DFT (r2SCAN) gives Sr6Al7O16F (I-42d) a volume per atom of 15.6 Å³ per atom.

r²SCAN+rVV10 gives Mg2Na2KH7 (I4/mmm) a volume per atom of 12.4 Å³ per atom.

DFT (r2SCAN) gives CaNi6Ga6 (Immm) a volume per atom of 13.4 Å³ per atom.

DFT (r2SCAN) predicts that GaCo10B3 (Fm-3m) has a volume per atom of 9.9 Å³ per atom.

DFT (r2SCAN) predicts that Sn2Pt2TaLa (Pmn21) has a volume per atom of 23.4 Å³ per atom.

DFT (r2SCAN) predicts that ULi2NaSe4 (I4/mmm) has a volume per atom of 22.8 Å³ per atom.

DFT (r2SCAN) gives ZnAu4PdMg2 (P4/mmm) a volume per atom of 16.5 Å³ per atom.

DFT (r2SCAN) gives V4CaS8 (Cm) a volume per atom of 20.6 Å³ per atom.